Simulation summary

| Crystal | System | Method | Remark | Result |
|---|---|---|---|---|
| amorphous Si4O5N2 | reaction Si-N + H2 → Si-H + H-N of one molecule with one Si-N bond, at one 1.74 Å bond picked as typical, with the attacked Si bonded to 2 O and 2 N, and the leaving N to 3 Si at angles of 115° and 126° to the bond | transition-state theory on r2SCAN+rVV10 | not checked against measurements; a learned potential made the glass; may be several orders of magnitude too high; the highest of 3 saddles; rough, as the saddle's unstable mode wasn't resolved; no tunnelling or back reaction | log10 of the rate constant in s⁻¹ from the pre-reaction complex at 25 °C -35.8; log10 per-bond rate (s⁻¹, equilibrated with 1 bar of gas, 25 °C) -42.6 |
| inward diffusion of O at the Si/Ti-terminated Ti5Si3(0001) surface | the most weakly bound atom of an adsorbed layer of 4.2 O atoms/nm² (2 per cell), with the others left on the surface, from its most stable site up to 2.15 Å deep to that 2.15 to 4.3 Å deep | RPBE + harmonic transition-state theory on rescaled rev-vdW-DF2 geometries and vibrations | not checked against measurements | decimal logarithm of the rate constant k in reciprocal seconds at 200 °C -7.0; decimal logarithm of the rate constant k in reciprocal seconds at 300 °C -3.5; decimal logarithm of the rate constant k in reciprocal seconds at 400 °C -1.1 |
| outward F diffusion at Al3Ti(110) (Al-terminated) | F_sub → F_ads between lowest-energy sites, starting depth ≤ 2.15 Å, weakest-bound of 4 adatoms per cell (5.7 nm⁻²), the rest coadsorbed | rev-vdW-DF2 + harmonic transition-state theory | not checked against measurements; a lower route may have been missed | decimal logarithm of the rate constant k in reciprocal seconds at 200 °C 0.0; decimal logarithm of the rate constant k in reciprocal seconds at 300 °C 2.2; decimal logarithm of the rate constant k in reciprocal seconds at 400 °C 3.7 |
| outward F diffusion at Mo3Si(110) (Si-terminated) | weakest-bound F_ads of 7 per cell (10.3 atoms nm⁻²), starting 2.15–4.3 Å below the surface and ending in the first 2.15 Å below it, both at minimum-energy sites, coadsorbates staying on the surface | rev-vdW-DF2 + harmonic transition-state theory | not checked against measurements | decimal logarithm of the rate constant k in reciprocal seconds at 200 °C 9.9; decimal logarithm of the rate constant k in reciprocal seconds at 300 °C 10.4; decimal logarithm of the rate constant k in reciprocal seconds at 400 °C 10.8 |
| inward F diffusion at W(100) | starting at the energetically preferred surface site and ending at the preferred site in the first 2.15 Å below the surface, 1.2 F atoms/nm² | BEEF-vdW + harmonic transition-state theory on rescaled rev-vdW-DF2 geometries and vibrations | not checked against measurements | decimal logarithm of the rate constant k in reciprocal seconds at 200 °C -63.9; decimal logarithm of the rate constant k in reciprocal seconds at 300 °C -50.7; decimal logarithm of the rate constant k in reciprocal seconds at 400 °C -41.4 |
| inward migration of hydrogen at the aluminum-terminated θ-CuAl2(001) surface | H coverage 1.4 atoms/nm², from the most stable surface site to the most stable subsurface site up to 2.15 Å deep, tunneling neglected | BEEF-vdW + harmonic transition-state theory on rescaled rev-vdW-DF2 geometries and vibrations | not checked against measurements | decimal logarithm of the rate constant k in reciprocal seconds at 200 °C 2.7; decimal logarithm of the rate constant k in reciprocal seconds at 300 °C 4.5; decimal logarithm of the rate constant k in reciprocal seconds at 400 °C 5.7 |
| LaAlO3 (amorphous) | reaction Al-O + CH3OH → Al-OCH3 + H-O of one molecule with one Al-O bond, at one 1.78 Å bond picked for a low transition state and for a low product, with the attacked Al bonded to 4 O, and the leaving O to 3 Al and 1 La at angles of 91°, 92° and 175° to the bond | transition-state theory on r2SCAN+rVV10 | not checked against measurements; a learned potential made the glass; other bonds change too; may be several orders of magnitude too high; the search is unsure in glasses with a metal; the attacked bond doesn't fully break; no tunnelling or back reaction | log10 of the rate constant in s⁻¹ from the pre-reaction complex at 25 °C 7.4; log10 per-bond rate (s⁻¹, equilibrated with 1 bar of gas, 25 °C) -5.5 |
| inward H diffusion at Pd(111) | weakest-bound H adatom, 10.1/nm² coverage (6 per cell), rest still adsorbed on the surface, transfer from the most stable surface site to the most stable site at most 2.15 Å deep, no tunneling correction | RPBE + harmonic transition-state theory on rescaled rev-vdW-DF2 geometries and vibrations | not checked against measurements | decimal logarithm of the rate constant k in reciprocal seconds at 200 °C 9.1; decimal logarithm of the rate constant k in reciprocal seconds at 300 °C 9.8; decimal logarithm of the rate constant k in reciprocal seconds at 400 °C 10.3 |
| inward diffusion of H at the Si/Ti-terminated TiSi(210) surface | axes b < c < a, 1.0 H atoms/nm², from its most stable site on the surface to that up to 2.15 Å deep, no tunneling | RPBE + harmonic transition-state theory on rescaled rev-vdW-DF2 geometries and vibrations | not checked against measurements | decimal logarithm of the rate constant k in reciprocal seconds at 200 °C 7.4; decimal logarithm of the rate constant k in reciprocal seconds at 300 °C 8.4; decimal logarithm of the rate constant k in reciprocal seconds at 400 °C 9.1 |
| outward diffusion of N at the stepped Mo(321) surface | the most weakly bound atom of an adsorbed layer of 10.8 N atoms/nm² (6 per cell), with the others left on the surface, from its most stable site 2.15 to 4.3 Å deep to that up to 2.15 Å deep | rev-vdW-DF2 + harmonic transition-state theory | not checked against measurements; a whole plane shifted sideways, so it may depend on the slab's size | decimal logarithm of the rate constant k in reciprocal seconds at 200 °C -0.9; decimal logarithm of the rate constant k in reciprocal seconds at 300 °C 1.6; decimal logarithm of the rate constant k in reciprocal seconds at 400 °C 3.3 |
| inward diffusion of H at the Cu(100) surface | the most weakly bound atom of an adsorbed layer of 10.2 H atoms/nm² (6 per cell), with the others left on the surface, from its most stable site on the surface to that up to 2.15 Å deep, no tunneling | RPBE + harmonic transition-state theory on rescaled rev-vdW-DF2 geometries and vibrations | not checked against measurements; metastable, as a structure with another adatom moved lies lower; a lower minimum on the outer side makes the barrier from there higher; rough, as the saddle is mainly a motion of other atoms; the saddle leads to a state with another adatom moved | decimal logarithm of the rate constant k in reciprocal seconds at 200 °C 10.6; decimal logarithm of the rate constant k in reciprocal seconds at 300 °C 11.1; decimal logarithm of the rate constant k in reciprocal seconds at 400 °C 11.4 |
| F diffusion toward the surface at the Si-terminated (021) face of C49-phase TiSi2 | axes a < c < b, 1.2 F atoms/nm², from its most stable site up to 2.37 Å deep to that on the surface | RPBE + harmonic transition-state theory on rescaled rev-vdW-DF2 geometries and vibrations | not checked against measurements; the real surface would probably be partly covered by its own adatoms; a host atom moved far off its site; metastable, as a structure with a displaced host atom lies lower | decimal logarithm of the rate constant k in reciprocal seconds at 200 °C 10.5; decimal logarithm of the rate constant k in reciprocal seconds at 300 °C 10.9; decimal logarithm of the rate constant k in reciprocal seconds at 400 °C 11.2 |
| out-diffusion of boron at the (10-11) face of ruthenium | 1.5 B/nm², most stable site at 2.15–4.3 Å depth → most stable site at depth ≤ 2.15 Å | r2SCAN+rVV10 + harmonic transition-state theory on rescaled rev-vdW-DF2 geometries and vibrations | not checked against measurements | decimal logarithm of the rate constant k in reciprocal seconds at 200 °C -5.1; decimal logarithm of the rate constant k in reciprocal seconds at 300 °C -1.9; decimal logarithm of the rate constant k in reciprocal seconds at 400 °C 0.3 |
| inward hopping of H at the Al termination of NiAl(100) | 1.5 H atoms per nm², from the lowest-energy site up to 2.15 Å below the surface to the lowest-energy site 2.15–4.3 Å below it, without tunneling | r2SCAN+rVV10 + harmonic transition-state theory on rescaled rev-vdW-DF2 geometries and vibrations | not checked against measurements | decimal logarithm of the rate constant k in reciprocal seconds at 200 °C 7.9; decimal logarithm of the rate constant k in reciprocal seconds at 300 °C 8.8; decimal logarithm of the rate constant k in reciprocal seconds at 400 °C 9.5 |
| H-containing amorphous SiOCN (11 at.% H, simulated as Si40O40N18C10H14) | reaction Si-N + HBr → Si-Br + H-N of one molecule with one Si-N bond, Si–N scission at a site chosen as representative, 1.78 Å bond, target Si bound to 1 O, 2 N and 1 C, leaving-group N shared by 3 Si with its other bonds at 109° and 126° to the cleaved one | transition-state theory on r2SCAN+rVV10 | not checked against measurements; the glass is a bond-switching model; may be several orders of magnitude too high; the attacked bond doesn't fully break; no tunnelling or back reaction | log10 of the rate constant in s⁻¹ from the pre-reaction complex at 25 °C -20.1; log10 per-bond rate (s⁻¹, equilibrated with 1 bar of gas, 25 °C) -20.1 |
| Zr2Al2O7 (amorphous) | reaction Al-O + H2 → Al-H + H-O of one molecule with one Al-O bond, one representative site: d(Al–O) = 1.83 Å, attacked Al neighbors 5 O, leaving O neighbors 2 Al + 1 Zr, ∠Al–O–X = 105°, 152° from this bond | transition-state theory on r2SCAN+rVV10 | not checked against measurements; a learned potential made the glass; other bonds change too; may be several orders of magnitude too high; the search is unsure in glasses with a metal; no tunnelling or back reaction | log10 of the rate constant in s⁻¹ from the pre-reaction complex at 25 °C -11.9; log10 per-bond rate (s⁻¹, equilibrated with 1 bar of gas, 25 °C) -29.7 |
| hydrogenated a-SiC containing 42 atom % H (Si40C44H60 supercell) | reaction Si-H + H2S → Si-SH + H2 of one molecule with one Si-H bond, single representative site, d(Si–H) = 1.51 Å, attacked Si coordination: 1 H + 3 C, leaving H coordination: 1 Si | transition-state theory on r2SCAN+rVV10 | not checked against measurements; the glass is a bond-switching model; may be several orders of magnitude too high; no tunnelling or back reaction | log10 of the rate constant in s⁻¹ from the pre-reaction complex at 25 °C -28.1; log10 per-bond rate (s⁻¹, equilibrated with 1 bar of gas, 25 °C) -39.3 |
| outward diffusion of H at the Al/Ru-terminated RuAl(110) surface | the most weakly bound atom of an adsorbed layer of 10.5 H atoms/nm² (8 per cell), with the others left on the surface, from its most stable site up to 2.15 Å deep to that on the surface, no tunneling | BEEF-vdW + harmonic transition-state theory on rescaled rev-vdW-DF2 geometries and vibrations | not checked against measurements | decimal logarithm of the rate constant k in reciprocal seconds at 200 °C 13.0; decimal logarithm of the rate constant k in reciprocal seconds at 300 °C 13.1; decimal logarithm of the rate constant k in reciprocal seconds at 400 °C 13.1 |
| MgSiO3 (amorphous) | reaction Mg-O + NH3 → Mg-NH2 + H-O of one molecule with one Mg-O bond, for one 1.97 Å bond chosen for a low-energy transition state, attacked Mg bonded to 4 O, leaving O bonded to 1 Si and 2 Mg at 91° and 141° to that bond | transition-state theory on r2SCAN+rVV10 | not checked against measurements; a learned potential made the glass; other bonds change too; may be several orders of magnitude too high; the search is unsure in glasses with a metal; the attacked bond doesn't fully break; no tunnelling or back reaction | log10 of the rate constant in s⁻¹ from the pre-reaction complex at 25 °C -11.8; log10 per-bond rate (s⁻¹, equilibrated with 1 bar of gas, 25 °C) -11.8 |
| hybrid organosilica glass (SiCOH) with CH2 substituted for one in four bridging oxygens (simulation cell Si32C16O48H32) | reaction Si-O + CH3OH → Si-OCH3 + H-O of one molecule with one Si-O bond, for one 1.64 Å Si–O bond selected for low transition-state energy, attacked Si coordinated by 3 O and 1 C, leaving O by 2 Si, Si–O–Si angle 131° | transition-state theory on r2SCAN+rVV10 | not checked against measurements; the glass is a bond-switching model; may be several orders of magnitude too high; the highest of 2 saddles; rough, as the saddle's unstable mode wasn't resolved; no tunnelling or back reaction | log10 of the rate constant in s⁻¹ from the pre-reaction complex at 25 °C -12.1; log10 per-bond rate (s⁻¹, equilibrated with 1 bar of gas, 25 °C) -12.1 |